According to GW (G0W0 from HSE06), orthorhombic In3AlP2As2 (Cmm2, orthorhombic) has a calculated E_gap of 1.64 eV. In experiments on unstrained CdGeAs2 (I-42d), the band gap is 0.53 eV (0 K). According to MS2, chalcopyrite cadmium germanium arsenide (ε_biax = -3.6% in the (100) plane) (remark: doubtful: the gap is so narrow that the bands may be crossed or inverted) has a calculated E_gap of 0.14 eV. According to hybrid DFT (HSE06), trigonal Mg2LaAs2 (P-3m1, trigonal) has a calculated E_gap of 0.00 eV. According to DFT (PBEsol), Ru6PtPd (Fm-3m) (on the lattice of Fe6PtPd) has a calculated E_gap of 0.00 eV. At the TASK level, rhombohedral HgCd3TeSe3 (R3m, rhombohedral) shows a calculated E_gap of 1.22 eV. According to hybrid DFT (HSE06), Rb2LiRhF6 (Fm-3m) has a calculated E_gap of 4.43 eV. At the SCAN level, cubic Mn6FeInO2 (Fm-3m, cubic) (ε_biax = -3.6% in the (001) plane) shows a calculated E_gap of 0.00 eV. At the DFT (PBEsol) level, tetragonal PbZrN2 (I-42d, tetragonal) (using the BaZrN2 cell parameters) shows a calculated E_gap of 0.81 eV.